Calculated properties

Formula & Space group & Case & Method & Remark & Result \\
\hline
W(110) (clean surface) & - & surface W atom (bonded to H and 10 W, and to C of the adsorbate; level with the adsorbate-free surface's top heavy atom; one of 3 alike) beside reacted Ti(NMe2)4 (split into C8H23N4Ti (on W) and H (on W)), surface concentration Γ = 0.88 nm⁻² & r²SCAN on r²SCAN+rVV10 geometries & other products may be lower & ground-state QTAIM charge of W 0.08 e; QTAIM charge of W in the presence of the core hole, including the hole's charge -0.51 e; highest minus lowest initial-state W 4f7/2 core-level shift (CLS) among like atoms 0.28 eV \\
tetragonal BaTiO3 & P4mm & interstitial Ni & HSE06 & the perfect host is probably unstable at 0 K; a lower state may be missing; less sure for a partly filled d or f shell; the host's gap is unsure; this method missed its lab check & triple donor level (3+/2+) above E_v 0.63 eV; triple donor level (3+/2+) below E_c 2.74 eV; double donor level (2+/+) above E_v 2.73 eV; double donor level (2+/+) below E_c 0.64 eV \\
gaseous N2F4 & - & name: tetrafluorohydrazine & ωB97M-V//ωB97X-D3(BJ) & - & N 2p contribution to the hole orbital after ionisation without geometry relaxation 50 %; F 2p contribution to the hole orbital after ionisation without geometry relaxation 40 %; N 2s contribution to the hole orbital after ionisation without geometry relaxation 7 %; root-mean-square radius of the orbital emptied on vertical ionisation 1.5 Å \\
Al-terminated Al3Ta(110) with an adlayer of (CH3)3CN & - & simulation cell of 1.4 nm² in the surface plane & r²SCAN+rVV10//rev-vdW-DF2 & not checked against measurements & adlayer energy of formation normalized per adsorbate, 0.7 adsorbates per nm², reference gases CH4, NH3 and H2 1.92 eV; adlayer energy of formation normalized per adsorbate, 1.4 adsorbates per nm², reference gases CH4, NH3 and H2 1.88 eV; adlayer energy of formation normalized per adsorbate, 2.2 adsorbates per nm², reference gases CH4, NH3 and H2 2.03 eV; adlayer energy of formation normalized per adsorbate, 2.9 adsorbates per nm², reference gases CH4, NH3 and H2 2.11 eV; adlayer energy of formation normalized per adsorbate, 3.6 adsorbates per nm², reference gases CH4, NH3 and H2 2.35 eV; adlayer energy of formation normalized per adsorbate, 4.3 adsorbates per nm², reference gases CH4, NH3 and H2 2.59 eV \\
formation of cyclo[CH2CH2CH2CHCHCH]* and H* from cyclo[CH2CH2CH2CH2CHCH]* on the Ir(211) facet & - & - & rev-vdW-DF2 & - & carbon-hydrogen distance in the activated complex (bond being broken) 1.35 Å; magnitude of the TS imaginary frequency with the slab atoms held fixed 299 cm-1; Bader charge on the adsorbate in the transition state (net) 0.04 e; zero-point vibrational energy correction to the forward reaction barrier -0.08 eV \\
P42/nmc-phase HfO2 whose cation sites are 6.25% V and whose anion sites are 3.12% N & - & fully relaxed Hf30V2O62N2 supercell, one special quasi-random structure & HSE06 & not checked against measurements; the tetragonal cell is distorted, and is tetragonal only on average & shortest lattice parameter of the pseudocubic cell 5.056 Å; intermediate edge length of the pseudocubic cell 5.057 Å; longest pseudocubic lattice parameter 5.212 Å \\
lone Fe atom on a substrate-free pristine 1H-MoTe2 single layer & - & - & rev-vdW-DF2 on r²SCAN+rVV10 geometries & the same calculation in r2SCAN+rVV10 missed its lab check & binding energy at the most stable site, relative to the free atom (positive = bound) 3.73 eV; saddle-point energy for permeation relative to the free atom -0.67 eV \\
short-circuited SrNbO3/PbZr0.5Ti0.5O3/SrNbO3 (001) capacitor with a tetragonal P4mm film and NbO2-terminated electrodes & - & 17 cation planes thick, ending in PbO, ordered alloy, cubic perovskite SrNbO3 strained to fit the film, abrupt single-domain model, planes counted from the interface that the polarization points away from & r²SCAN+rVV10 & not checked against measurements & g(E_F) for cation layer 13 0.080 per eV per cation; g(E_F) for cation layer 14 0.73 per eV per cation; g(E_F) for cation layer 15 0.25 per eV per cation; g(E_F) for cation layer 16 1.2 per eV per cation; g(E_F) for cation layer 17 0.40 per eV per cation \\